{"formula": "LaUZn2Sb2O2", "sg": "P4mm, #99", "xc": "r2SCAN meta-GGA", "electrons per atom (filled shells, U 5f)": 3.1, "band centre from the valence band top (filled shells, U 5f) [eV]": -0.47, "electrons per atom (filled shells, Zn 3d)": 10, "band centre from the valence band top (filled shells, Zn 3d) [eV]": -8.30, "electrons per atom (filled shells, Sb 5s)": 1.7, "band centre from the valence band top (filled shells, Sb 5s) [eV]": -10.09}
{"formula": "C8HCsN4O2", "sg": "P-1, #2", "xc": "r2SCAN+rVV10", "electrons per atom (filled shells, Cs 5p)": 6.0, "band centre from the valence band top (filled shells, Cs 5p) [eV]": -6.73, "electrons per atom (filled shells, C 2p)": 2.3, "band centre from the valence band top (filled shells, C 2p) [eV]": -5.79, "electrons per atom (filled shells, O 2p)": 4.6, "band centre from the valence band top (filled shells, O 2p) [eV]": -4.22}
{"formula": "La3Pt2B2N3", "sg": "I4/mmm, #139", "xc": "r2SCAN meta-GGA", "electrons per atom (filled shells, La 5d)": 1.6, "band centre from the Fermi level (filled shells, La 5d) [eV]": -3.09, "electrons per atom (filled shells, La 4f)": 0.2, "band centre from the Fermi level (filled shells, La 4f) [eV]": -2.63, "electrons per atom (filled shells, Pt 5d)": 8.7, "band centre from the Fermi level (filled shells, Pt 5d) [eV]": -4.50}
{"formula": "olivine-type LiInSiO4", "xc": "r2SCAN meta-GGA", "electrons per atom (filled shells, O 2p)": 5.1, "band centre from the valence band top (filled shells, O 2p) [eV]": -2.18}